Formula	Space group	Case	Functional	Result
CuInAsCl	I2$_{1}$2$_{1}$2$_{1}$	(100) in-plane biaxial strain of +2%, no out-of-plane cell relaxation	PET-OMat-S (machine-learned potential)	elastic strain energy 4.426 meV atom⁻¹; average in-plane stress (tensile positive) 1.299 GPa
ScInN$_{2}$	P$\bar{6}$m2	+1.2% [0001] uniaxial strain	PET-OMat-S (machine-learned potential)	elastic strain energy 1.064 meV atom⁻¹; uniaxial stress (tension positive) 1.931 GPa